First-principles data

LAK on r²SCAN geometries predicts that an In atom (bonded to 6 O; 3.52 Å from the defect) at an O vacancy holding one H (charge -1; as H on metal; the missing O was bonded to 3 Ga; nearest metals Ga at 2.0 Å, Ga at 2.2 Å, Ga at 2.2 Å, Ga at 3.4 Å and In at 3.5 Å) in a-In-Ga-O (cation ratio In:Ga = 1:5) (remark: such values missed their lab check, which had only other elements; a learned potential made the glass; it may ionize in a larger cell; metals trap two of the electrons, and in HSE06 such forms are almost never as stable as charge +1) has a quadrupole coupling C_Q of ¹¹⁵In of 139 MHz. r2SCAN meta-GGA predicts that an In atom (bonded to 5 O and 1 H; to 6 O without the defect; 2.15 Å from the defect) at an O vacancy holding one H (charge +1; as H on metal; the missing O was bonded to 4 In; nearest metals In at 2.0 Å, In at 2.2 Å, In at 2.2 Å, In at 2.3 Å and Ga at 3.3 Å) in non-crystalline In–Ga–Zn oxide with [In]:[Ga]:[Zn] = 3:2:1 (remark: such values missed their lab check, which had only other elements; a learned potential made the glass) has a quadrupole coupling C_Q of ¹¹⁵In of 272 MHz and a field-gradient asymmetry η of 0.55. LAK on r²SCAN geometries predicts that an In atom (with a share of the trapped electrons; neighbours O at 2.10, 2.10 and 2.17 Å; nearest metal Ga at 2.50 Å; 4.76 Å from the defect) at interstitial H (charge -1; as a hydroxyl; nearest metals Ga at 2.3 Å, Ga at 2.4 Å, Ga at 2.6 Å, Ga at 3.0 Å and In at 3.3 Å) in a-In-Ga-O (cation ratio In:Ga = 1:2) (remark: such values missed their lab check, which had only other elements; a learned potential made the glass; metals trap two of the electrons, and in HSE06 such forms are almost never as stable as charge +1) has a quadrupole coupling C_Q of ¹¹⁵In of -428 MHz and a field-gradient asymmetry η of 0.59. LAK on r²SCAN geometries predicts that an In atom (bonded to 5 O; 2.66 Å from the defect) at interstitial H (charge +1; as a hydroxyl; nearest metals In at 2.6 Å, Zn at 2.6 Å, In at 2.7 Å, In at 2.7 Å and In at 3.0 Å) in a-In-Zn-O (cation ratio In:Zn = 2:1) (remark: such values missed their lab check, which had only other elements; a learned potential made the glass; includes a lasting rearrangement of the glass) has a quadrupole coupling C_Q of ¹¹⁵In of 303 MHz. HSE06 on r²SCAN geometries gives an In atom (bonded to 5 O; 3.39 Å from the defect) at an O vacancy with one H 3.0 Å away (charge +1; as H on metal; the missing O was bonded to 2 In and 2 Ga; the metals nearest to the vacant site are In at 2.2 Å, Ga at 2.4 Å, Ga at 2.4 Å, In at 2.8 Å and Ga at 3.4 Å) in amorphous In-Ga oxide (In:Ga = 1:1) (remark: such values missed their lab check, which had only other elements; a learned potential made the glass) a quadrupole coupling C_Q of ¹¹⁵In of -178 MHz. LAK on r²SCAN geometries predicts that an In atom (bonded to 5 O; 3.91 Å from the defect) at an O vacancy with one H 4.4 Å away (charge +1; as H on metal; the missing O was bonded to 1 In and 2 Ga; the metals nearest to the vacant site are Ga at 2.1 Å, Ga at 2.5 Å, In at 2.7 Å, In at 3.1 Å and Ga at 3.2 Å) in amorphous In-Ga oxide (In:Ga = 2:1) (remark: such values missed their lab check, which had only other elements; a learned potential made the glass) has a quadrupole coupling C_Q of ¹¹⁵In of 210 MHz. HSE06 on r²SCAN geometries gives an In atom (bonded to 6 O; 3.36 Å from the defect) at interstitial H (charge -1; as H on metal; nearest metals In at 1.8 Å, In at 2.1 Å, Zn at 3.0 Å, In at 3.1 Å and In at 3.4 Å) in non-crystalline In–Ga–Zn oxide with [In]:[Ga]:[Zn] = 4:1:1 (remark: such values missed their lab check, which had only other elements; a learned potential made the glass; usually not the lowest form at this charge; the sign means little, as η is near 1) a quadrupole coupling C_Q of ¹¹⁵In of 230 MHz. LAK on r²SCAN geometries predicts that an In atom (bonded to 6 O; 3.55 Å from the defect) at an O vacancy holding one H (charge -1; as H on metal; the missing O was bonded to 4 Zn; nearest metals Zn at 1.7 Å, Zn at 1.8 Å, Zn at 1.9 Å, Zn at 2.1 Å and Zn at 3.2 Å) in amorphous In-Zn oxide (In:Zn = 1:5) (remark: such values missed their lab check, which had only other elements; a learned potential made the glass; it may ionize in a larger cell; metals trap two of the electrons, and in HSE06 such forms are almost never as stable as charge +1) has a quadrupole coupling C_Q of ¹¹⁵In of 205 MHz.